Calculated properties

[DFT (r2SCAN)] FeNiP4(110) surface (P2/m, no. 10), d_slab = 7.5 Å (remark: doubtful: it includes the strain energy of another functional's geometry): γ_surf = 1.09 J m⁻²
[DFT (r2SCAN)] AlTaN2O (Cc), neutral N vacancy (next to 1 Al and 2 Ta), 40-atom cell, from the pure elements (remark: doubtful: it includes the strain energy of another functional's geometry): formation energy = 4.87 eV
[DFT-PBE] TaWGe2Si2 (Amm2, no. 38), Ga_Ge (next to 5 Si, 2 Ta and 3 W), substituted fraction x = 1/12 (remark: doubtful: it includes the strain energy of another functional's geometry): substitutional energy = 0.04 eV
[DFT-PBEsol] SiSn (R-3m), Al substituting for Si, 1 in 14: a = 4.240 Å, unit cell dimension c = 20.86 Å, average distance from the impurity site to the 4 nearest atoms = 2.586 Å, volume change per atom = 0.733 %
[hybrid DFT (HSE06)] manganese sulfide (Fm-3m, no. 225): total magnetic moment per atom = 2.35 μ_B/atom
[DFT (r2SCAN)] Zr2TaNb2N5 (Imm2, no. 44): average DOS within approximately ±0.4 eV of the Fermi level = 0.374 states/eV per atom
[AM05] θ-Al2O3 (C2/m), (001) surface, 10.9 Å film: computed lowest direct bandgap = 2.722 eV; vs experimental value: bulk Al2O3 (α, R-3c): band gap = 8.7 eV (single crystal)
[DFT-PBE] Zr2Sn2GeC3 (Cmm2): mean nearest-neighbour (NN) distance of zirconium for a coordination number of 4 = 2.316 Å
[PBE+D3(BJ)] ordered Sb2Se1.5Te1.5 (Pm, no. 6), V_Te× (site 1 of 6), 40-atom supercell, referenced to the pure elements: formation energy = 1.39 eV
[r2SCAN+rVV10] YSc3O6 (R3): ΔHf = -3.89 eV atom⁻¹
[HSE06@PBE] Sn2Ge2SeTe3(010) surface (Cm, no. 8), d_slab = 4.3 Å: IP = 4.91 eV
[DFT-PBEsol] copper diselenide(010) surface (Pnnm, no. 58), d_slab = 6.1 Å: average DOS within approximately ±0.2 eV of the Fermi level = 0.506 states/eV per atom
[PBE+D3(BJ)] MoWSe4 (P-6m2), neutral W vacancy, 24-atom cell, from the pure elements: formation energy = 4.84 eV
[DFT (r2SCAN)] NbPS(001) surface (Immm, no. 71), d_slab = 6.0 Å: average DOS within approximately ±0.2 eV of the Fermi level = 0.343 states/eV per atom
[DFT-PBEsol] B1 lead sulfide(001) surface, d_slab = 11.8 Å: conduction band minimum below the vacuum level = 3.30 eV; vs experimental value: PbS (Fm-3m): electron affinity = 4.6 eV (300 K)
[BLYP] MgRuSn4 (I4/mcm, no. 140), Zn_Mg, substituted fraction x = 1/4 (remark: doubtful: it includes the strain energy of another functional's geometry): substitutional energy = 0.64 eV
[RPBE+D3] cubic KBH4 (F-43m), (110) surface, 9.5 Å film: computed lowest direct bandgap = 5.133 eV
[DFT (LDA)] Al (Fm-3m), (111) surface, 11.6 Å film: average DOS within approximately ±0.2 eV of the Fermi level = 0.422 states/eV per atom
[rSCAN] FeNiAs4(11-20) surface (R-3m, no. 166), d_slab = 6.1 Å (remark: doubtful): work function = 4.99 eV
[DFT (r2SCAN)] LaSi2NbO8 (I-4m2, no. 119), Al_Si (site 2 of 2), substituted fraction x = 1/8: a = 6.858 Å, unit cell dimension c = 6.076 Å, average distance from the impurity site to the 4 nearest atoms = 1.793 Å, volume change per atom = 0.410 %
[r2SCAN+rVV10] HfTeS2 (P2_1/m, no. 11): average DOS within approximately ±0.2 eV of the Fermi level = 0.037 states/eV per atom
[optB88-vdW] MoSSe (P-3m1), sheet, 4 layers: cleavage energy = 0.46 J m⁻²
[PBE+D3] GaAlP2 (P-4m2), neutral Ga vacancy, 32-atom cell (remark: doubtful: the moment doesn't fit the electron count, so bands are partly filled on this k-mesh): net spin magnetic moment per cell = 1.889 μB, max. atomic spin moment ms = 0.142 μB
[DFT (r2SCAN)] NbSiC2 (P6_3mc, no. 186), Al_Si, substituted fraction x = 1/8 (remark: doubtful: it includes the strain energy of another functional's geometry): substitutional energy = -0.44 eV
[DFT (r2SCAN)] TiRuO4 (Cmmm, no. 65): average DOS within approximately ±0.2 eV of the Fermi level = 0.390 states/eV per atom, DOS spin polarization near EF = -91.54 %, max. atomic spin moment ms = 1.150 μB
[DFT-PBE] Mg2Cd3Hg3Se8 (P222, no. 16), V_Hg× (site 1 of 2), 32-site supercell (remark: doubtful: the moment doesn't fit the electron count, so bands are partly filled on this k-mesh): net spin magnetic moment per cell = 0.863 μB, max. atomic spin moment ms = 0.105 μB
[DFT-PBE] vanadium carbide, (001)-cut slab, thickness of about 8 Å, with substitution of the outermost V by W: average DOS within approximately ±0.2 eV of the Fermi level = 0.559 states/eV per atom
[DFT-PBE] rutile titanium dioxide(100) surface (P4_2/mnm, no. 136), d_slab = 11.5 Å: conduction band minimum below the vacuum level = 5.48 eV; vs experimental value: TiO2 (rutile, P42/mnm): electron affinity = 3.9 eV (approximate)
[DFT-PBE] ordered Al0.25Ga0.75P (P-43m, no. 215): computed largest gap near EF = 1.641 eV, computed E_gap (HOMO-LUMO) = 1.641 eV
[RPBE] Cs2SnBr2I4(110) surface (Imm2, no. 44), d_slab = 13.7 Å (remark: doubtful: it includes the strain energy of another functional's geometry): γ_surf = 0.02 J m⁻²
[DFT-PBE] BaSn(001) surface (Cmcm, no. 63), d_slab = 9.5 Å: γ_surf = 0.51 J m⁻²
[PBEsol+D3(BJ)] GeAsSe (Pnna, no. 52), atomically thin sheet, layer count 2: computed E_gap = 1.60 eV